{"formula": "alpha-aluminium oxide", "case": "Sb atom occupying an Al lattice site, charge -3, spin 1/2, about C1 symmetry, nucleus: O with 3 Al at 1.77 to 1.92 Å and 1 Sb at 2.12 Å, 2.12 Å from the atom with the most spin", "xc": "HSE06 hybrid DFT", "remark": "this charge is never the stable one", "isotropic part of the ¹⁷O hyperfine tensor [MHz]": -22.5, "anisotropic part b of the ¹⁷O hyperfine interaction (A∥ = a_iso + 2b) [MHz]": -6.72, "quadrupolar coupling constant χ of oxygen-17 [MHz]": -2.16, "quadrupole asymmetry parameter": 0.39, "spin density integrated over the atom's Voronoi cell [electrons]": 0.050, "PAW-sphere s spin population of the atom [electrons]": 0.003}
{"formula": "monoclinic HfO2", "sg": "P21/c", "case": "Si on Hf's site next to a vacancy of O, charge +1, spin 1/2, on the O site with 3 Hf at a mean 2.08 Å, about C1 symmetry, nucleus: O with 1 Si at 1.72 Å and 3 Hf at 2.23 to 2.58 Å, 3.86 Å from the atom with the most spin", "xc": "PBEsol on HSE06 geometries", "remark": "this charge is never the stable one", "isotropic part of the ¹⁷O hyperfine tensor [MHz]": -21.5, "anisotropic part b of the ¹⁷O hyperfine interaction (A∥ = a_iso + 2b) [MHz]": -3.84, "quadrupolar coupling constant χ of oxygen-17 [MHz]": -3.69, "spin density integrated over the atom's Voronoi cell [electrons]": 0.068}
{"formula": "α-quartz silicon dioxide", "case": "vacant Si site complexed with the H interstitial, charge +1, spin 1, about C1 symmetry, nucleus: O with 2 Si at 1.69 to 1.70 Å, part of the defect, 2.87 Å from the atom with the most spin", "xc": "HSE06 hybrid DFT", "isotropic part of the ¹⁷O hyperfine tensor [MHz]": 1.27, "anisotropic part b of the ¹⁷O hyperfine interaction (A∥ = a_iso + 2b) [MHz]": -0.24, "quadrupolar coupling constant χ of oxygen-17 [MHz]": -7.65, "quadrupole asymmetry parameter": 0.12, "spin density integrated over the atom's Voronoi cell [electrons]": 0.001}
{"formula": "ordered Hf₀.₅Zr₀.₅O₂", "sg": "Pc", "case": "N atom occupying an O lattice site, polar orthorhombic phase, Hf and Zr in alternate (001) planes, charge 0, spin 1/2, on the O site with 2 Hf and 1 Zr at a mean 2.11 Å, about C1 symmetry, nucleus: O with 2 Hf at 2.04 to 2.16 Å and 1 Zr at 2.15 Å, 2.67 Å from the atom with the most spin", "xc": "DD-PBE0 on HSE06 geometries", "remark": "this charge is never the stable one", "isotropic part of the ¹⁷O hyperfine tensor [MHz]": -14.6, "anisotropic part b of the ¹⁷O hyperfine interaction (A∥ = a_iso + 2b) [MHz]": -7.77, "quadrupolar coupling constant χ of oxygen-17 [MHz]": 1.68, "spin density integrated over the atom's Voronoi cell [electrons]": 0.045}
{"formula": "IGZO (InGaZnO₄)", "sg": "P2/m", "case": "W atom occupying an In lattice site complexed with a vacant Ga site, Ga and Zn ordered in rows, charge +1, spin 1/2, on the In site with 6 O at a mean 2.19 Å, about C1 symmetry, nucleus: O with 2 Ga at 1.90 to 1.91 Å and 1 Zn at 2.00 Å, 2.61 Å from the atom with the most spin", "xc": "DD-PBE0 on HSE06 geometries", "remark": "not fully relaxed", "isotropic part of the ¹⁷O hyperfine tensor [MHz]": -5.72, "anisotropic part b of the ¹⁷O hyperfine interaction (A∥ = a_iso + 2b) [MHz]": -5.99, "quadrupolar coupling constant χ of oxygen-17 [MHz]": 4.91, "spin density integrated over the atom's Voronoi cell [electrons]": 0.030}
{"formula": "bixbyite In2O3", "sg": "Ia-3", "case": "Sc on In's site, charge +1, spin 1/2, on the In site with 6 O at a mean 2.19 Å, about C1 symmetry, nucleus: O with 3 In at 2.10 to 2.28 Å and 1 Sc at 2.17 Å, 2.67 Å from the atom with the most spin", "xc": "r2SCAN on HSE06 geometries", "remark": "in a test radical the isotropic part was over 25% off the all-electron value", "isotropic part of the ¹⁷O hyperfine tensor [MHz]": -15.1, "anisotropic part b of the ¹⁷O hyperfine interaction (A∥ = a_iso + 2b) [MHz]": -21.6}
{"formula": "rutile germanium oxide", "case": "vacant O site, charge +1, spin 1/2, about C2v symmetry, nucleus: O with 3 Ge at 1.88 to 1.90 Å, 1.9 Å from the atom with the most spin, mean of 4 alike", "xc": "HSE06 hybrid DFT", "remark": "this charge is never the stable one", "isotropic part of the ¹⁷O hyperfine tensor [MHz]": -44.6, "anisotropic part b of the ¹⁷O hyperfine interaction (A∥ = a_iso + 2b) [MHz]": -4.96, "quadrupolar coupling constant χ of oxygen-17 [MHz]": 8.04, "quadrupole asymmetry parameter": 0.24, "spin density integrated over the atom's Voronoi cell [electrons]": 0.038, "PAW-sphere s spin population of the atom [electrons]": 0.005}
{"formula": "β-Ga2O3", "sg": "C2/m", "case": "N on O's site, charge +2, spin 1/2, on the O site with 3 Ga at a mean 1.91 Å, about C1 symmetry, nucleus: O with 3 Ga at 1.82 to 1.94 Å, 2.84 Å from the atom with the most spin", "xc": "r2SCAN on HSE06 geometries", "remark": "in a test radical the isotropic part was over 25% off the all-electron value", "isotropic part of the ¹⁷O hyperfine tensor [MHz]": -6.83, "anisotropic part b of the ¹⁷O hyperfine interaction (A∥ = a_iso + 2b) [MHz]": -3.86}